| compound | symmetry | case | method | remark | result |
|---|---|---|---|---|---|
| Hg7S4Te3 | #160 | - | GGA-PBEsol | - | lowest Γ-point phonon frequency excluding acoustic modes (imaginary reported as negative) 13.38 1/cm |
| ZrMgK2S4 | #10 | - | Hartree-Fock | without LO-TO splitting | highest-frequency Γ mode without LO–TO splitting 340 1/cm |
| Pt3V2 | #139 | - | MACE-MPA-0 (machine-learned potential) | - | volume per atom 15 Å³ per atom |
| Te4Sb3AsBr4 | #8 | lattice parameters set to Te4Sb3AsI4 values | DFT-LDA | without LO-TO splitting | highest-frequency Γ mode without LO–TO splitting 193 1/cm |
| Pt2Mo | #227 | - | r²SCAN | - | heat of formation 0.2 eV/atom |
| Mo2NbTa3 | #123 | - | MS-B86bl | - | calculated electronic band gap 0.0 eV |
| InFeAg2O4 | #12 | - | DFT-LDA | doubtful: it includes the strain energy of another functional's geometry | heat of formation -1.1 eV/atom |
| Si2Ge3 | #160 | - | GGA-PBEsol | - | lowest Γ-point phonon frequency excluding acoustic modes (imaginary reported as negative) 51.17 1/cm; orientation-averaged phonon thermal conductivity at room temperature 44.41 W/m-K; 300 K lattice thermal conductivity (LTC) transverse to the c axis 51.33 W/m-K; directionally averaged lattice thermal conductivity at room temperature without isotope scattering 51.44 W/m-K |
| RhAgF4 | #65 | - | rVV10 | - | lowest Γ-point phonon frequency excluding acoustic modes (imaginary reported as negative) -38.79 1/cm |
| IrPtCu | P4/nmm | - | GGA-PBEsol | - | volume per atom 14 Å³ per atom |
| GaPdSrBa | #160 | - | GGA-PBEsol | - | Debye temperature from elastic constants 95.44 K |
| Mg2Sr3BaAs4 | #8 | - | r²SCAN | without LO-TO splitting | highest-frequency Γ mode without LO–TO splitting 275 1/cm |
| TiRu | Cmmm | - | GGA-PBEsol | - | DOS within ~0.4 eV of EF 0.855 states/eV per atom; directionally averaged bare plasma frequency 6.927 eV; ρ0λ averaged over transport directions 6.507 10⁻¹⁶ Ω m² |
| Mg2PbSiSb4 | I-4 | - | PET-OMat-S (machine-learned potential) | - | volume per atom 34 Å³ per atom |
| ZnAgMg | #107 | lattice parameters set to MgRhZn values | SCAN+rVV10 | - | DOS within ~0.2 eV of EF 0.217 states/eV per atom; mean Fermi speed 11.62 10⁵ m/s |
| GaCuLaMg | #216 | - | GGA-PBEsol | - | bulk modulus B0 65 GPa |